[CCSD(T)//ωB97X-D3(BJ)] gas-phase reaction e + CuS → Cu⁺ + S + 2e (remark: not checked against measurements): thermochemical threshold energy at 0 K = 10.62 eV
[scalar-relativistic ωB97M-V] pair of neutral Mo and Ir atoms in vacuum, lowest electronic state found, head-on collision, by centre-of-mass energy (remark: not checked against measurements): distance of closest approach (at 300 eV) = 0.952 Å, distance of closest approach (at 1000 eV) = 0.723 Å, distance of closest approach (at 3000 eV) = 0.530 Å